First-principles data

compound  system  theory  remark  ε(0/-1) − E_VBM, a-Si3N4 [eV]
N dangling bond (backed by two Si) near the interface of SiO2 on Si3N4 (model 2)  a-Si3N4 side of interface 2, d = 1.6 Å  DFT-r2SCAN  one site in one model; the glass itself may hold the carrier; the same calculation in HSE06 missed its lab check  0.52